Simulation summary

Compound  Space group  System  Functional  Result
(110)-oriented Ag4Zn5Al surface  P4/mmm, #123  t_film = 7.9 Å  DFT-r2SCAN  density of states within about 0.2 eV of the Fermi level 0.313 states/eV per atom
Pd3NiGe4  Pm, #6  -  DFT-r2SCAN  lattice constant a 5.647 Å; lattice constant b 3.552 Å; lattice constant c 6.169 Å; density 8.971 g/cm³; mean distance to the nearest neighbour 2.445 Å; β of the conventional cell 90.06 °
Sr2GeO4  P2_1/c, #14  Rb_Sr (8-fold site), 1 of 8 replaced  DFT-r2SCAN  substitution energy 5.27 eV
Fe2PdAl2B2  Cmmm, #65  neutral Fe_Al, supercell of 35 atoms  DFT-r2SCAN  density of states within about 0.4 eV of the Fermi level 0.341 states/eV per atom; spin polarisation near the Fermi level -11.03 %; net spin moment of the cell 18.46 μB; largest spin moment on one atom 2.990 μB